When the (C_B–Si_B) defect complex in c-BN (charge 0, atom: N with 1 C at 1.53 Å, 2 B at 1.53 Å and 1 Si at 1.70 Å, 1.5 Å from the defect) is calculated with DFT-r2SCAN, the ground-state partial charge on nitrogen from Bader analysis is -1.88 e and the N Bader charge variation ΔQ with respect to the perfect lattice is 0.31 e.
When a surface N atom (bonded to 3 Si; 0.4 Å below the adsorbate-free surface's top heavy atom; N-Si 1.73 to 1.93 Å) beside reacted MoF6 (split into F3Mo (on N) and 3 × F (on Si)) on bare β-Si3N4(0001) (coverage 0.67 per nm²) is calculated with r²SCAN on r²SCAN+rVV10 geometries (remark: the surface is metastable, as it has a lower form; other products may be lower), the initial-state Bader charge of N (no core hole) is -2.21 e and the net Bader charge of the core-ionized nitrogen atom, core-hole charge included is -1.67 e.
We ran r²SCAN on r²SCAN+rVV10 geometries on an N atom (bonded to 2 C and Hf) of intact adsorbed HfCp(NMe2)3 on hydroxylated m-ZrO2(-111) slab with 4.5 bridge-bonded OH per nm² of surface (coverage 0.75 per nm²) (remark: partly dissociated, with a bond stretched by over 18%; at best metastable, as a reacted form is lower; a bond of the surface opens) and found that its initial-state Bader charge of N (no core hole) is -1.28 e, its net Bader charge of the core-ionized nitrogen atom, core-hole charge included is -1.20 e and its adsorbate Bader electron gain in the core-hole state (overstates charge transfer) is 0.19.
We ran r²SCAN on r²SCAN+rVV10 geometries on an N atom (in C7H11HfN; bonded to 2 C and Hf, and to Hf of the surface) of the adsorbed product of the step O-H* + O-Hf(C5H5)(NMe2)2* → (O)2Hf(C5H5)(NMe2)* + HNMe2 (earlier: HfCp(NMe2)3 binds at O-H and loses NMe2 as HNMe2) on hydroxylated m-HfO2(001) slab with 7.6 bridge-bonded OH per nm² of surface (coverage 0.95 per nm²) (remark: the product may have lower forms) and found that its initial-state Bader charge of N (no core hole) is -1.29 e, its net Bader charge of the core-ionized nitrogen atom, core-hole charge included is -1.21 e and its adsorbate Bader electron gain in the core-hole state (overstates charge transfer) is 0.24.